AM05 gives CdInGaSe4 (I-4) (remark: doubtful: it includes the strain energy of another functional's geometry) a mixing energy relative to CdIn2Se4 and CdGa2Se4 in the I-4 structure of -0.437 meV atom⁻¹.